Calculated properties

When Zn$_{2}$Sr$_{3}$Si$_{4}$ [C2/m, no. 12] is calculated with DFT-r2SCAN, the reflectance at a wavelength of 450 nm is 40 %, the reflectance at a wavelength of 550 nm is 41 %, the reflectance at a wavelength of 633 nm is 38 % and the reflectance at a wavelength of 650 nm is 38 %.
When YIr3B [Pm-3m] is calculated with DFT-r2SCAN, the reflectance at a wavelength of 450 nm is 53 %, the reflectance at a wavelength of 550 nm is 47 %, the reflectance at a wavelength of 633 nm is 43 % and the reflectance at a wavelength of 650 nm is 43 %.
When CoHfSi [Cmcm, no. 63] is calculated with DFT-r2SCAN, the reflectance at a wavelength of 450 nm is 42 %, the reflectance at a wavelength of 550 nm is 47 %, the reflectance at a wavelength of 633 nm is 53 % and the reflectance at a wavelength of 650 nm is 54 %.
When PtIrRh$_{6}$ [P4/mmm, no. 123] is calculated with DFT-r2SCAN, the reflectance at a wavelength of 450 nm is 77 %, the reflectance at a wavelength of 550 nm is 81 %, the reflectance at a wavelength of 633 nm is 82 % and the reflectance at a wavelength of 650 nm is 82 %.
We ran DFT-r2SCAN on Ca2LaZn9 [R-3m] and found that its reflectance at a wavelength of 450 nm is 63 %, its reflectance at a wavelength of 550 nm is 73 %, its reflectance at a wavelength of 633 nm is 74 % and its reflectance at a wavelength of 650 nm is 74 %.
We ran DFT-r2SCAN on Ga$_{2}$In$_{2}$Sr [I4/mmm, no. 139] and found that its reflectance at a wavelength of 450 nm is 65 %, its reflectance at a wavelength of 550 nm is 62 %, its reflectance at a wavelength of 633 nm is 60 % and its reflectance at a wavelength of 650 nm is 60 %.
When In$_{2}$Cu$_{5}$Ni [P4/mmm, no. 123] is calculated with DFT-r2SCAN, the reflectance at a wavelength of 450 nm is 55 %, the reflectance at a wavelength of 550 nm is 58 %, the reflectance at a wavelength of 633 nm is 72 % and the reflectance at a wavelength of 650 nm is 73 %.
We ran DFT-r2SCAN on Pt$_{2}$ZrHfLa$_{2}$ [Ibam, no. 72] and found that its reflectance at a wavelength of 450 nm is 49 %, its reflectance at a wavelength of 550 nm is 50 %, its reflectance at a wavelength of 633 nm is 53 % and its reflectance at a wavelength of 650 nm is 53 %.